According to GGA-PBEsol, the band of the rock of CH3 bonded to Si (the lower in wavenumber of 2 such; one mode per cell) at the reacting site after the step O-H* + SiMe3(NEt2) → O-SiMe2(NEt2)* + CH4 on (101) surface of α-cristobalite SiO2 with 4.9 Q³ silanols/nm² (simulation cell of 1.6 nm²) (remark: such values missed their lab check in r2SCAN+rVV10; the product may have lower forms) has a harmonic vibrational frequency of 714 cm^-1.